Calculated properties

Calculations on Cd4 Pb1 Se4 Te1 [Cm] with WC (remark: doubtful: it includes the strain energy of another functional's geometry) yield an E_mix (ref. PbCd₄Te₅ and PbCd₄Se₅, both Imm2) of 0.585 meV/atom.